First-principles data

[r²SCAN] MgW0.1Mo0.9O4 [P2/c], disordered solid solution: mean W–O NN distance = 1.84 Å, mean Mo–O NN distance = 1.83 Å
[r²SCAN] In0.9Sc0.1TaO4 [P2/c], disordered solid solution: mean In–O NN distance = 2.17 Å, mean Sc–O NN distance = 2.13 Å
[r²SCAN] Nb0.5Mn0.5B2 [P6/mmm], random alloy: mean Nb–B NN distance = 2.43 Å, mean Mn–B NN distance = 2.39 Å
[r2SCAN+rVV10] In0.5La0.5Te [Fm-3m], random alloy: mean In–Te NN distance = 3.37 Å, mean La–Te NN distance = 3.24 Å
[r²SCAN] Cu2ZnGeS2.5Se1.5 [I-42m], disordered solid solution: mean Cu–S NN distance = 2.28 Å, mean Cu–Se NN distance = 2.40 Å, mean Zn–S NN distance = 2.36 Å, mean Zn–Se NN distance = 2.46 Å, mean Ge–S NN distance = 2.27 Å, mean Ge–Se NN distance = 2.38 Å
[r2SCAN+U] Ni2Si0.5Ge0.5O4 [Fd-3m], disordered solid solution: mean Si–O NN distance = 1.66 Å, mean Ge–O NN distance = 1.78 Å
[r2SCAN+rVV10] HgZnSe (Hg fraction 0.629) [F-43m], disordered solid solution: mean Hg–Se NN distance = 2.65 Å, mean Zn–Se NN distance = 2.46 Å
[r²SCAN] Si0.967Sn0.033 [Fd-3m], random alloy: average first-neighbour Si–Si interatomic distance = 2.36 Å, mean Si–Sn NN distance = 2.54 Å
[r2SCAN+rVV10] Pb0.933Cr0.067Te [Fm-3m], random alloy: mean Pb–Te NN distance = 3.24 Å, mean Cr–Te NN distance = 2.99 Å
[r²SCAN] Y1.25Lu0.75O3 [Ia-3], random alloy: mean Y–O NN distance = 2.28 Å, mean Lu–O NN distance = 2.24 Å
[r2SCAN+U] YTi0.75V0.25O3 [Pnma], disordered solid solution: mean Ti–O NN distance = 2.03 Å, mean V–O NN distance = 2.10 Å
[r²SCAN] ScCo0.5Pt0.5Si [Pnma], disordered solid solution: mean Co–Si NN distance = 2.36 Å, mean Pt–Si NN distance = 2.48 Å
[r²SCAN] Cu2ZnGeS1.5Se2.5 [I-42m], disordered solid solution: mean Cu–S NN distance = 2.27 Å, mean Cu–Se NN distance = 2.40 Å, mean Zn–S NN distance = 2.37 Å, mean Zn–Se NN distance = 2.46 Å, mean Ge–S NN distance = 2.29 Å, mean Ge–Se NN distance = 2.40 Å
[r2SCAN+rVV10] Mo0.85Zr0.15S2 [R3m], disordered solid solution: mean Mo–S NN distance = 2.41 Å, mean Zr–S NN distance = 2.53 Å
[r2SCAN+rVV10] HgTeS (S fraction 0.514) [F-43m], disordered solid solution: mean Hg–Te NN distance = 2.81 Å, mean Hg–S NN distance = 2.58 Å
[r2SCAN+U] Sr3Fe3Nb0.2Sb0.8Si2O14 [P321], disordered solid solution: mean Nb–O NN distance = 1.99 Å, mean Sb–O NN distance = 1.98 Å
[r²SCAN] YV0.5As0.5O4 [I41/amd], random alloy: mean V–O NN distance = 1.71 Å, mean As–O NN distance = 1.69 Å
[r2SCAN+U] SrV0.75Nb0.25O3 [Pm-3m], disordered solid solution: mean V–O NN distance = 1.96 Å, mean Nb–O NN distance = 1.97 Å
[r²SCAN] Si0.933W0.067C [F-43m], disordered solid solution: mean Si–C NN distance = 1.89 Å, mean W–C NN distance = 2.06 Å
[r²SCAN] RhGa0.233Mg0.767 [Pm-3m], disordered solid solution: mean Rh–Ga NN distance = 2.60 Å, mean Rh–Mg NN distance = 2.67 Å
[r²SCAN] RhAl0.233Zn0.767 [Pm-3m], random alloy: mean Rh–Al NN distance = 2.57 Å, mean Rh–Zn NN distance = 2.59 Å
[r²SCAN] Mg0.5Cu0.5WO4 [P2/c], disordered solid solution: mean Mg–O NN distance = 2.10 Å, mean Cu–O NN distance = 2.09 Å
[r²SCAN] CuGa(S0.896Se0.104)2 [I-42d], disordered solid solution: mean Cu–S NN distance = 2.29 Å, mean Cu–Se NN distance = 2.42 Å, mean Ga–S NN distance = 2.30 Å, mean Ga–Se NN distance = 2.39 Å
[r²SCAN] Mn5Si1.5Ge1.5 [P63/mcm], disordered solid solution: mean Mn–Si NN distance = 2.51 Å, mean Mn–Ge NN distance = 2.55 Å, average first-neighbour Si–Si interatomic distance = 2.80 Å, mean Si–Ge NN distance = 2.86 Å, average first-neighbour Ge–Ge interatomic distance = 2.90 Å